We ran r²SCAN on NaCl-type HgO (under 12 GPa pressure) and found that its density of states within about 0.2 eV of the Fermi level is 0.341 states/eV per atom and its mean Fermi velocity is 3.223 10⁵ m/s.
We ran LDA on Bi5SeS4 (No. 71) and found that its density of states within about 0.2 eV of the Fermi level is 0.561 states/eV per atom.
When VAl4 (No. 229) is calculated with GGA-PBEsol (remark: doubtful), the density of states within about 0.2 eV of the Fermi level is 0.973 states/eV per atom.
We ran HSE06 on FeMn2S4 (No. 12) (remark: doubtful: the cell isn't fully relaxed) and found that its density of states within about 0.2 eV of the Fermi level is 0.296 states/eV per atom, its spin polarisation near the Fermi level is 100 % and its largest spin moment on one atom is 4.296 μB.
When VZnCd2In3 (No. 12) is calculated with vdW-DF, the density of states within about 0.2 eV of the Fermi level is 0.396 states/eV per atom.
When Ta2W3N5 (No. 38) is calculated with v2-sregTM, the density of states within about 0.2 eV of the Fermi level is 0.387 states/eV per atom.
When La3Sb2Te (P-3m1) is calculated with GGA-PBEsol, the density of states within about 0.2 eV of the Fermi level is 0.375 states/eV per atom, the shear modulus (Hill average) is 31.15 GPa, the Young's modulus (Hill average) is 79.40 GPa, the elastic constant C11 is 99.52 GPa, the elastic constant C12 is 30.74 GPa and the elastic constant C13 is 46.94 GPa.
When Co2Pd2Cu3 (No. 44) (ε_[100] = -1%, uniaxial) is calculated with r²SCAN, the density of states within about 0.2 eV of the Fermi level is 0.639 states/eV per atom, the spin polarisation near the Fermi level is -53.81 %, the largest spin moment on one atom is 2.109 μB, the energy relative to the unstrained cell is 5.923 meV/atom and the uniaxial stress, positive in tension is -1.734 GPa.